formula & symmetry & method & remark & result \\
\hline
Ru₄Ti₃Zr & Pmmm & DFT (r2SCAN) & metallic, and in good metals electrons carry most of the heat & electronic part of the thermal conductivity at 300 K derived from the electrical resistivity via the W–F law 120 W m-1 K-1; Pugh's ratio B/G 2.02; longitudinal sound velocity vL 6.41 km/s; transverse acoustic velocity 3.50 km/s; Debye-averaged speed of sound 3.91 km/s; characteristic Debye temperature Θ 470 K; minimum lattice thermal conductivity 1.2 W m-1 K-1 \\
InZnTiZr & P4mm & DFT (r2SCAN) & metallic, and in good metals electrons carry most of the heat & electronic part of the thermal conductivity at 300 K derived from the electrical resistivity via the W–F law 14 W m-1 K-1; Pugh's ratio B/G 1.90; longitudinal sound velocity vL 4.98 km/s; transverse acoustic velocity 2.77 km/s; Debye-averaged speed of sound 3.09 km/s; characteristic Debye temperature Θ 346 K; minimum lattice thermal conductivity 0.83 W m-1 K-1 \\
cubic Laves phase Au₂Na & - & DFT (r2SCAN) & metallic, and in good metals electrons carry most of the heat & electronic part of the thermal conductivity at 300 K derived from the electrical resistivity via the W–F law 71 W m-1 K-1; Pugh's ratio B/G 2.72; longitudinal sound velocity vL 3.30 km/s; transverse acoustic velocity 1.64 km/s; Debye-averaged speed of sound 1.84 km/s; characteristic Debye temperature Θ 201 K; minimum lattice thermal conductivity 0.50 W m-1 K-1 \\
AuPdSc₂ & P4/mmm & DFT (r2SCAN) & metallic, and in good metals electrons carry most of the heat & electronic part of the thermal conductivity at 300 K derived from the electrical resistivity via the W–F law 31 W m-1 K-1; Pugh's ratio B/G 3.16; longitudinal sound velocity vL 4.40 km/s; transverse acoustic velocity 2.07 km/s; Debye-averaged speed of sound 2.33 km/s; characteristic Debye temperature Θ 262 K; minimum lattice thermal conductivity 0.68 W m-1 K-1 \\
AlZr₃CN & P-3m1 & DFT (r2SCAN) & metallic, and in good metals electrons carry most of the heat & electronic part of the thermal conductivity at 300 K derived from the electrical resistivity via the W–F law 12 W m-1 K-1; Pugh's ratio B/G 1.43; longitudinal sound velocity vL 7.30 km/s; transverse acoustic velocity 4.39 km/s; Debye-averaged speed of sound 4.86 km/s; characteristic Debye temperature Θ 580 K; minimum lattice thermal conductivity 1.4 W m-1 K-1 \\
ScHf3N4 & Pm-3m & DFT (r2SCAN) & metallic, and in good metals electrons carry most of the heat & electronic part of the thermal conductivity at 300 K derived from the electrical resistivity via the W–F law 60 W m-1 K-1; Pugh's ratio B/G 1.46; longitudinal sound velocity vL 6.68 km/s; transverse acoustic velocity 4.00 km/s; Debye-averaged speed of sound 4.42 km/s; characteristic Debye temperature Θ 583 K; minimum lattice thermal conductivity 1.6 W m-1 K-1 \\
TiSc₄N₅ & I4/mmm & DFT (r2SCAN) & metallic, and in good metals electrons carry most of the heat & electronic part of the thermal conductivity at 300 K derived from the electrical resistivity via the W–F law 24 W m-1 K-1; Pugh's ratio B/G 1.27; longitudinal sound velocity vL 10.1 km/s; transverse acoustic velocity 6.27 km/s; Debye-averaged speed of sound 6.91 km/s; characteristic Debye temperature Θ 927 K; minimum lattice thermal conductivity 2.6 W m-1 K-1 \\
PtCa₂P & Amm2 & DFT (r2SCAN) & metallic, and in good metals electrons carry most of the heat & electronic part of the thermal conductivity at 300 K derived from the electrical resistivity via the W–F law 8.3 W m-1 K-1; Pugh's ratio B/G 2.12; longitudinal sound velocity vL 4.33 km/s; transverse acoustic velocity 2.33 km/s; Debye-averaged speed of sound 2.60 km/s; characteristic Debye temperature Θ 273 K; minimum lattice thermal conductivity 0.62 W m-1 K-1 \\
Zr₂CBi & P6₃/mmc & DFT (r2SCAN) & metallic, and in good metals electrons carry most of the heat & electronic contribution to the thermal conductivity (WF law, PBEsol, 300 K) 44 W m-1 K-1; Pugh's ratio B/G 2.36; longitudinal sound velocity vL 4.74 km/s; transverse acoustic velocity 2.47 km/s; Debye-averaged speed of sound 2.76 km/s; characteristic Debye temperature Θ 309 K; minimum lattice thermal conductivity 0.76 W m-1 K-1 \\
Ti₃GeN & Cmcm & DFT (r2SCAN) & metallic, and in good metals electrons carry most of the heat & electronic part of the thermal conductivity at 300 K derived from the electrical resistivity via the W–F law 24 W m-1 K-1; Pugh's ratio B/G 1.69; longitudinal sound velocity vL 7.50 km/s; transverse acoustic velocity 4.31 km/s; Debye-averaged speed of sound 4.79 km/s; characteristic Debye temperature Θ 601 K; minimum lattice thermal conductivity 1.6 W m-1 K-1 \\
Zn₂AgPd & Fm-3m & DFT (r2SCAN) & metallic, and in good metals electrons carry most of the heat & electronic part of the thermal conductivity at 300 K derived from the electrical resistivity via the W–F law 120 W m-1 K-1; Pugh's ratio B/G 4.34; longitudinal sound velocity vL 4.24 km/s; transverse acoustic velocity 1.78 km/s; Debye-averaged speed of sound 2.01 km/s; characteristic Debye temperature Θ 245 K; minimum lattice thermal conductivity 0.72 W m-1 K-1 \\
AlAuMoTi & Pmmm & DFT (r2SCAN) & metallic, and in good metals electrons carry most of the heat & electronic part of the thermal conductivity at 300 K derived from the electrical resistivity via the W–F law 28 W m-1 K-1; Pugh's ratio B/G 2.42; longitudinal sound velocity vL 5.32 km/s; transverse acoustic velocity 2.75 km/s; Debye-averaged speed of sound 3.07 km/s; characteristic Debye temperature Θ 367 K; minimum lattice thermal conductivity 0.96 W m-1 K-1 \\
Pd₅CaSi & P4/mmm & DFT (r2SCAN) & metallic, and in good metals electrons carry most of the heat & electronic part of the thermal conductivity at 300 K derived from the electrical resistivity via the W–F law 96 W m-1 K-1; Pugh's ratio B/G 2.78; longitudinal sound velocity vL 4.73 km/s; transverse acoustic velocity 2.33 km/s; Debye-averaged speed of sound 2.62 km/s; characteristic Debye temperature Θ 308 K; minimum lattice thermal conductivity 0.81 W m-1 K-1 \\
GaAuNb₄C₂ & P-6m2 & DFT (r2SCAN) & metallic, and in good metals electrons carry most of the heat & electronic part of the thermal conductivity at 300 K derived from the electrical resistivity via the W–F law 25 W m-1 K-1; Pugh's ratio B/G 1.99; longitudinal sound velocity vL 5.97 km/s; transverse acoustic velocity 3.28 km/s; Debye-averaged speed of sound 3.65 km/s; characteristic Debye temperature Θ 444 K; minimum lattice thermal conductivity 1.2 W m-1 K-1 \\
CsCl-type AlSc & - & DFT (r2SCAN) & metallic, and in good metals electrons carry most of the heat & electronic part of the thermal conductivity at 300 K derived from the electrical resistivity via the W–F law 50 W m-1 K-1; Pugh's ratio B/G 1.75; longitudinal sound velocity vL 6.81 km/s; transverse acoustic velocity 3.88 km/s; Debye-averaged speed of sound 4.31 km/s; characteristic Debye temperature Θ 480 K; minimum lattice thermal conductivity 1.1 W m-1 K-1 \\
PtMg₂Si & P6₃/mmc & DFT (r2SCAN) & metallic, and in good metals electrons carry most of the heat & electronic part of the thermal conductivity at 300 K derived from the electrical resistivity via the W–F law 58 W m-1 K-1; Pugh's ratio B/G 1.59; longitudinal sound velocity vL 5.45 km/s; transverse acoustic velocity 3.19 km/s; Debye-averaged speed of sound 3.53 km/s; characteristic Debye temperature Θ 410 K; minimum lattice thermal conductivity 1.0 W m-1 K-1 \\
Cd₂PdSr & Cmcm & DFT (r2SCAN) & metallic, and in good metals electrons carry most of the heat & electronic part of the thermal conductivity at 300 K derived from the electrical resistivity via the W–F law 33 W m-1 K-1; Pugh's ratio B/G 2.49; longitudinal sound velocity vL 3.24 km/s; transverse acoustic velocity 1.66 km/s; Debye-averaged speed of sound 1.86 km/s; characteristic Debye temperature Θ 192 K; minimum lattice thermal conductivity 0.44 W m-1 K-1 \\
ZnTi₆As₂ & P-62m & DFT (r2SCAN) & metallic, and in good metals electrons carry most of the heat & electronic part of the thermal conductivity at 300 K derived from the electrical resistivity via the W–F law 12 W m-1 K-1; Pugh's ratio B/G 1.78; longitudinal sound velocity vL 6.50 km/s; transverse acoustic velocity 3.68 km/s; Debye-averaged speed of sound 4.09 km/s; characteristic Debye temperature Θ 483 K; minimum lattice thermal conductivity 1.2 W m-1 K-1 \\
Ga₄Ba₃Si₂ & C2/m & DFT (r2SCAN) & metallic, and in good metals electrons carry most of the heat & electronic part of the thermal conductivity at 300 K derived from the electrical resistivity via the W–F law 5.5 W m-1 K-1; Pugh's ratio B/G 1.23; longitudinal sound velocity vL 4.52 km/s; transverse acoustic velocity 2.82 km/s; Debye-averaged speed of sound 3.11 km/s; characteristic Debye temperature Θ 307 K; minimum lattice thermal conductivity 0.62 W m-1 K-1 \\
Ga₂Lu & Imma & DFT (r2SCAN) & metallic, and in good metals electrons carry most of the heat & electronic part of the thermal conductivity at 300 K derived from the electrical resistivity via the W–F law 29 W m-1 K-1; Pugh's ratio B/G 1.53; longitudinal sound velocity vL 4.19 km/s; transverse acoustic velocity 2.47 km/s; Debye-averaged speed of sound 2.74 km/s; characteristic Debye temperature Θ 306 K; minimum lattice thermal conductivity 0.72 W m-1 K-1 \\
Y3ZnGa3Ge2 & P-62m & DFT (r2SCAN) & metallic, and in good metals electrons carry most of the heat & electronic part of the thermal conductivity at 300 K derived from the electrical resistivity via the W–F law 13 W m-1 K-1; Pugh's ratio B/G 1.97; longitudinal sound velocity vL 4.65 km/s; transverse acoustic velocity 2.56 km/s; Debye-averaged speed of sound 2.85 km/s; characteristic Debye temperature Θ 312 K; minimum lattice thermal conductivity 0.74 W m-1 K-1 \\
ZrGaSe & P4/nmm & DFT (r2SCAN) & metallic, and in good metals electrons carry most of the heat & electronic part of the thermal conductivity at 300 K derived from the electrical resistivity via the W–F law 22 W m-1 K-1; Pugh's ratio B/G 2.26; longitudinal sound velocity vL 4.98 km/s; transverse acoustic velocity 2.62 km/s; Debye-averaged speed of sound 2.93 km/s; characteristic Debye temperature Θ 325 K; minimum lattice thermal conductivity 0.79 W m-1 K-1 \\
TiVMoIr & F-43m & DFT (r2SCAN) & metallic, and in good metals electrons carry most of the heat & electronic part of the thermal conductivity at 300 K derived from the electrical resistivity via the W–F law 39 W m-1 K-1; Pugh's ratio B/G 2.06; longitudinal sound velocity vL 6.06 km/s; transverse acoustic velocity 3.29 km/s; Debye-averaged speed of sound 3.67 km/s; characteristic Debye temperature Θ 449 K; minimum lattice thermal conductivity 1.2 W m-1 K-1 \\
Nb3S2 & I4/mmm & r²SCAN+rVV10 & metallic, and in good metals electrons carry most of the heat & κe at 300 K (Wiedemann–Franz, r2SCAN) 23 W m-1 K-1; Pugh's ratio B/G 1.29; longitudinal sound velocity vL 5.06 km/s; transverse acoustic velocity 3.12 km/s; Debye-averaged speed of sound 3.45 km/s; characteristic Debye temperature Θ 397 K; minimum lattice thermal conductivity 0.94 W m-1 K-1 \\
Pt₈Co & I4/mmm & DFT (r2SCAN) & metallic, and in good metals electrons carry most of the heat & electronic contribution to the thermal conductivity (WF law, PBEsol, 300 K) 74 W m-1 K-1; Pugh's ratio B/G 3.00; longitudinal sound velocity vL 4.33 km/s; transverse acoustic velocity 2.08 km/s; Debye-averaged speed of sound 2.34 km/s; characteristic Debye temperature Θ 283 K; minimum lattice thermal conductivity 0.78 W m-1 K-1 \\
Sr3Ir4Sn4 & I-43m & DFT (r2SCAN) & metallic, and in good metals electrons carry most of the heat & electronic part of the thermal conductivity at 300 K derived from the electrical resistivity via the W–F law 5.5 W m-1 K-1; Pugh's ratio B/G 2.84; longitudinal sound velocity vL 4.03 km/s; transverse acoustic velocity 1.97 km/s; Debye-averaged speed of sound 2.22 km/s; characteristic Debye temperature Θ 228 K; minimum lattice thermal conductivity 0.53 W m-1 K-1 \\
Zr₄SiC₂ & Cmcm & DFT (r2SCAN) & metallic, and in good metals electrons carry most of the heat & electronic part of the thermal conductivity at 300 K derived from the electrical resistivity via the W–F law 16 W m-1 K-1; Pugh's ratio B/G 1.64; longitudinal sound velocity vL 7.07 km/s; transverse acoustic velocity 4.10 km/s; Debye-averaged speed of sound 4.55 km/s; characteristic Debye temperature Θ 535 K; minimum lattice thermal conductivity 1.3 W m-1 K-1 \\
BaAg2Ge2 & I4/mmm & DFT (r2SCAN) & metallic, and in good metals electrons carry most of the heat & electronic part of the thermal conductivity at 300 K derived from the electrical resistivity via the W–F law 43 W m-1 K-1; Pugh's ratio B/G 1.83; longitudinal sound velocity vL 3.92 km/s; transverse acoustic velocity 2.20 km/s; Debye-averaged speed of sound 2.45 km/s; characteristic Debye temperature Θ 256 K; minimum lattice thermal conductivity 0.57 W m-1 K-1 \\
Ga₃ZnSr₂ & Cm & DFT (r2SCAN) & metallic, and in good metals electrons carry most of the heat & electronic contribution to the thermal conductivity (WF law, PBEsol, 300 K) 20 W m-1 K-1; Pugh's ratio B/G 1.34; longitudinal sound velocity vL 4.17 km/s; transverse acoustic velocity 2.55 km/s; Debye-averaged speed of sound 2.82 km/s; characteristic Debye temperature Θ 293 K; minimum lattice thermal conductivity 0.63 W m-1 K-1 \\
SrCu2GeP & I4mm & DFT (r2SCAN) & metallic, and in good metals electrons carry most of the heat & electronic part of the thermal conductivity at 300 K derived from the electrical resistivity via the W–F law 45 W m-1 K-1; Pugh's ratio B/G 1.49; longitudinal sound velocity vL 5.19 km/s; transverse acoustic velocity 3.09 km/s; Debye-averaged speed of sound 3.42 km/s; characteristic Debye temperature Θ 393 K; minimum lattice thermal conductivity 0.94 W m-1 K-1 \\
Zn₃Zr₄Hf & P4/mmm & DFT (r2SCAN) & metallic, and in good metals electrons carry most of the heat & electronic contribution to the thermal conductivity (WF law, PBEsol, 300 K) 16 W m-1 K-1; Pugh's ratio B/G 2.33; longitudinal sound velocity vL 4.69 km/s; transverse acoustic velocity 2.45 km/s; Debye-averaged speed of sound 2.74 km/s; characteristic Debye temperature Θ 303 K; minimum lattice thermal conductivity 0.73 W m-1 K-1 \\
Cu₄LaCa & Immm & DFT (r2SCAN) & metallic, and in good metals electrons carry most of the heat & electronic part of the thermal conductivity at 300 K derived from the electrical resistivity via the W–F law 28 W m-1 K-1; Pugh's ratio B/G 3.65; longitudinal sound velocity vL 3.86 km/s; transverse acoustic velocity 1.73 km/s; Debye-averaged speed of sound 1.95 km/s; characteristic Debye temperature Θ 214 K; minimum lattice thermal conductivity 0.55 W m-1 K-1 \\